Computed values

Within r2SCAN+SOC, C3 P1 Sc4 [R-3m, No. 166] is found to have a volume of 14 Å³ per atom.